First-principles data

(11-20)-oriented AlCu surface (space group P-6m2, No. 187), 8.3 Å film / DFT-r2SCAN / density of electronic states g(E) within roughly 0.2 eV on either side of the Fermi level: 0.344 states/eV per atom
(0001)-oriented hcp elemental silver surface (space group P63/mmc, No. 194), 9.5 Å film / SCC-DFTB (tight binding) / density of electronic states g(E) within roughly 0.2 eV on either side of the Fermi level: 0.362 states/eV per atom
GaAlNAs (space group P3m1, No. 156) / DFT-PBE / density of electronic states g(E) within roughly 0.2 eV on either side of the Fermi level: 0.149 states/eV per atom
(110)-oriented Ag2CoSn surface (space group F-43m, No. 216), 6.7 Å film / DFT-PBEsol / density of electronic states g(E) within roughly 0.2 eV on either side of the Fermi level: 0.982 states/eV per atom / spin polarization near the Fermi level: -58.10 % / largest local magnetic moment (spin contribution): 1.123 μ_B
FeNiB2 (space group Pmc21), (010) surface, 11.7 Å film / DFT-r2SCAN / density of electronic states g(E) within roughly 0.2 eV on either side of the Fermi level: 0.390 states/eV per atom / spin polarization near the Fermi level: -23.54 % / largest local magnetic moment (spin contribution): 1.824 μ_B
(110)-oriented Pt2Mo-type VNi2 surface (space group Immm, No. 71), 4.1 Å film / DFT (LDA) / density of electronic states g(E) within roughly 0.2 eV on either side of the Fermi level: 0.781 states/eV per atom
(100)-oriented IrRh2Sn surface (space group I4/mmm, No. 139), 4.0 Å film / DFT-PBEsol / density of electronic states g(E) within roughly 0.2 eV on either side of the Fermi level: 1.153 states/eV per atom
FeSe (iron(II) selenide) (space group P4/nmm, No. 129), 2D form, 4 layers / DFT (LDA) (remark: doubtful) / density of electronic states g(E) within roughly 0.2 eV on either side of the Fermi level: 0.734 states/eV per atom
hcp Cd (space group P63/mmc), (10-10) surface, 10.2 Å film / DFT-PBEsol (remark: doubtful) / density of electronic states g(E) within roughly 0.2 eV on either side of the Fermi level: 0.334 states/eV per atom
HfNbC2 (space group Pmmn, No. 59) / DFT (LDA) / density of electronic states g(E) within roughly 0.2 eV on either side of the Fermi level: 0.318 states/eV per atom
(110)-oriented Na2CdPb surface (space group F-43m, No. 216), 5.3 Å film / DFT-PBE (remark: doubtful) / density of electronic states g(E) within roughly 0.2 eV on either side of the Fermi level: 0.174 states/eV per atom
ZrN, (10-10) film, about 8 Å thick, with V for the outermost Zr / DFT-r2SCAN / density of electronic states g(E) within roughly 0.2 eV on either side of the Fermi level: 0.318 states/eV per atom / spin polarization near the Fermi level: 18.93 % / largest local magnetic moment (spin contribution): 1.785 μ_B